Computed values

ligand-dissociation step Mo(N(CH₃)₂)* ⟶ Mo* + N(CH₃)₂* at the Mo(111) surface
functional: optB88-vdW//rev-vdW-DF2
remark: the same calculation in rev-vdW-DF2 missed its lab check
E_TS − E_IS, with the adsorbed reactant as initial state: 1.07 eV

inward migration of F at the TaSi₂(101̄2) surface with Si termination, fluorine at 1.0 atoms per nm², moving from its lowest energy minimum at depths up to 2.15 Å to its lowest at depths of 2.15 to 4.3 Å
functional: RPBE on rescaled rev-vdW-DF2 geometries
remark: not checked against measurements; a host atom moved far off its site; the saddle leads to a state with a displaced host atom
zero-point-exclusive overall barrier height: 1.15 eV

[Ga(NCS)(H₂O)₅]2+ cation in aqueous media, octahedral, singlet, ligand bound by 1 N; ligand, in any protonation state: thiocyanate
functional: ωB97M-V/SMD//B3LYP-D4 with no outer waters
ε_HOMO: -9.219 eV
lowest unoccupied molecular orbital (LUMO) energy (state may be diffuse): 0.186 eV
implicit-solvent free energy of solvation: -1033.1 kJ/mol
electric dipole moment with respect to the center of mass: 22.52 D

dissociative electron attachment to gas-phase Zr(O)H yielding ZrO⁻ + H
functional: r2SCAN-D4//ωB97X-D3(BJ)
remark: not checked against measurements
thermochemical threshold E_th(0 K): 1.73 eV

gas-phase abstraction TS connecting the reactants RhCl₃ + SiH₃ to the products RhCl₂ + SiH₃Cl, on the doublet potential energy surface
functional: ωB97X-D3(BJ)
abs(ν_imag): 136 1/cm
Rh···Si separation in the additional bonding contact between the reactants: 2.58 Å
Rh-Si MBO (additional reactant–reactant bond): 0.44
net charge of the first reactant fragment from Hirshfeld population analysis: -0.09 e
spin density summed over the first reactant's atoms: 1.01

H/AlN(0001), reaction GaCH3(g) + H* → GaH(CH3)* (insertion in a surface bond) at a surface Al atom, θ(H) = 3/4, in-plane cell area 1.00 nm²
functional: transition-state theory on RPBE//r2SCAN+rVV10
remark: not checked against measurements; the saddle may be that of another motion
log10 of the rate in s⁻¹ per unoccupied site for gas-phase reactant at 1 Torr crossing the barrier at 1600 °C: 3.2
log10 of the rate constant in s⁻¹ from the adsorbed state at 1100 °C: 7.7
log10 of the rate constant in s⁻¹ from the adsorbed state at 1350 °C: 8.5
log10 of the rate constant in s⁻¹ from the adsorbed state at 1600 °C: 9.1

W [Im3̄m], interstitial carbon atom
functional: r2SCAN
ΔV_rel, 216-site supercell: 8.5 Å^3
nearest defect atom–W distance: 1.94 Å
Bader charge of the C defect atom: -1.73 e

Ti₅Si₃(0001) slab with one Cl atom substituted at the Si site 2.6 Å below its Si/Ti-terminated surface
functional: rev-vdW-DF2
Cl height above the topmost atoms of the clean surface: -2.64 Å
distance of Cl from the ideal lattice position: 0.15 Å
distance from the chlorine atom to its nearest titanium neighbor: 2.52 Å
net Bader charge of Cl: -1.10 e
max. host atom displacement: 0.10 Å